Computed values

crystal	space group	system	method	remark	result
Sr3Pd2Au	Cmmm	-	r²SCAN	-	magnitude of C$_Q$(Au) 18.3 MHz; highest Au NQR frequency 9.94 MHz
Nb(S2)(P2S6)	Cmce	-	r²SCAN+SOC	The undoped crystal's own electrons and holes change the coefficient by 10 μV/K or more up to 10¹⁸ per cm³ at 900 K, and the second set's often at heavier doping and lower temperature too. Those values hang on the gap, and on giving electrons and holes the same relaxation time. r2SCAN usually makes a gap too narrow. HSE06 gives these bands a gap of 2.25 eV; The holes are so heavy that they may hop rather than move in bands, which the calculation assumes	relaxation-time-normalized electrical conductivity of the undoped crystal parallel to the b axis at 900 K 0.00061 ×10¹⁸ per Ω m s
CuS$_3$O$_9$	#9	-	r²SCAN	-	u$_{rms}$(Cu) along a at 298 K 0.119 Å; root-mean-square displacement of copper atoms along b at 298 K 0.114 Å; rms displacement of Cu along c at 298 K 0.106 Å; u$_{rms}$(S) along a at 298 K 0.135 Å; root-mean-square displacement of sulfur atoms along b at 298 K 0.117 Å; rms displacement of S along c at 298 K 0.136 Å
Ba3MgTa2O9	P-3m1	W on Ta's site, in the growth that favours it most	r²SCAN with HSE06 band edges	further charges may be stable	formation energy at the VBM for charge state +1 -3.24 eV; formation energy at the VBM for charge state 0 0.66 eV; formation energy at the VBM for charge state -1 4.92 eV; formation energy at the VBM for charge state -2 9.49 eV
Sr$_2$Ge$_3$O$_8$	#12	germanium self-interstitial ($\mathrm{Ge_{i}}$), in the growth that favours it most	r²SCAN with HSE06 band edges	-	formation energy at the VBM for charge state +1 0.71 eV
ordered Mg$_{0.2}$Zn$_{0.8}$S	#156	holes in the valence band	HSE06+SOC	-	900 K Seebeck coefficient when doped to 1e+18 carriers per cubic centimeter 698 μV K⁻¹; 900 K Seebeck coefficient when doped to 1e+19 carriers per cubic centimeter 501 μV K⁻¹; 900 K Seebeck coefficient when doped to 1e+20 carriers per cubic centimeter 308 μV K⁻¹; 900 K Seebeck coefficient when doped to 1e+21 carriers per cubic centimeter 143 μV K⁻¹
MgPt4Zn2Ge	P4/mmm	-	r²SCAN	-	EFG tensor eigenvalue V$_{zz}$ for Pt 13.4 ×10²¹ V/m²; asymmetry parameter η of the Pt EFG tensor 0.73
Na$_3$VOS$_3$	#36	at 300 K	r²SCAN	-	heat-capacity-weighted mean anharmonic linewidth relative to frequency (%) 4.7
NaTeCl$_6$	#12	-	r²SCAN+rVV10	-	net magnetic moment μ 0.0 μB/atom
hexagonal MoP	-	tin dissolved at low concentration	r²SCAN	it replaces P	E$_{bind}$ of the solute with its most strongly bound neighboring vacancy 1.20 eV
Ba$_2$SrAg	#99	-	r²SCAN	-	Drude plasma frequency 2.31 eV; RMS Fermi velocity 4.26 ×10⁵ m/s; λ × ρ$_0$ 40.9 ×10⁻¹⁶ Ω m²; minimum unscreened plasma frequency 1.36 eV; ω$_p$,max 2.66 eV; ρλ along the most favorable axis 30.9 ×10⁻¹⁶ Ω m²
BaMnCuAs$_2$	#119	-	r²SCAN+SOC	-	Ba orbital moment for magnetization along the c axis -0.002 μB; Mn orbital moment for magnetization along the c axis 0.015 μB; orbital moment of Ba for a-axis magnetisation -0.001 μB; orbital moment of Mn for a-axis magnetisation 0.016 μB; orbital moment of As for a-axis magnetisation 0.006 μB